Computed values

Compound & System & Functional & Remark & Result \\
\hline
Ir & substitutional Cu impurity & PBEsol & this method missed its lab check & ΔE^f (hydrostatic, ΔV/V_0 = -1.5%) -74 meV; ΔE^f (hydrostatic, ΔV/V_0 = +1.5%) 63 meV; change in defect formation energy at -2% biaxial strain in the (111) plane -195 meV; change in defect formation energy at +2% biaxial strain in the (111) plane 84 meV; formation energy relative to the unstrained crystal at -1% strain under [100] uniaxial stress -25 meV; formation energy relative to the unstrained crystal at +1% strain under [100] uniaxial stress 15 meV \\
w-AlN with 6.25% O on the anion sublattice and 2.08% compensating vacancies on the cation sublattice & fully relaxed Al47N45O3 supercell, single-domain & r2SCAN & not checked against measurements & stress-form piezoelectric constant (e33) 1.43 C/m²; stress-form piezoelectric constant (e31) -0.62 C/m²; stress-form piezoelectric constant (e15) -0.31 C/m²; e31,eff of a substrate-clamped thin film -1.03 C/m² \\
β-Si3N4 & complex of the N vacancy and a Si-on-N antisite, charge -1, spin 1/2, on the N site with 3 Si at a mean 1.74 Å and the N site with 3 Si at a mean 1.74 Å, about C1 symmetry, nucleus: Si with 2 N at 1.77 Å and 2 Si at 2.17 to 2.48 Å, 3.1 Å from the atom with the most spin & HSE06 & this charge is never the stable one; the isotropic part lacks core polarization & ²⁹Si isotropic hf coupling (A_xx + A_yy + A_zz)/3 -157 MHz; anisotropic ²⁹Si hyperfine constant b (A∥ = a + 2b) -4.90 MHz \\
O vacancy holding two H in amorphous In-Zn oxide (In:Zn = 5:1) & averaged across sites & HSE06 (relaxed in HSE06) + transition-state theory with r²SCAN prefactors & a learned potential made the glass; not checked against measurements; a larger cell would probably lower r2SCAN's barrier at some sites & common logarithm of the lowest-barrier rate per second for one of two metal-bound H moving to form a hydroxyl, the other H staying on metal, q = 0, 100 °C -0.2; common logarithm of the lowest-barrier rate per second for one of two metal-bound H moving to form a hydroxyl, the other H staying on metal, q = 0, 250 °C 3.7; common logarithm of the lowest-barrier rate per second for one of two metal-bound H moving to form a hydroxyl, the other H staying on metal, q = 0, 400 °C 5.9 \\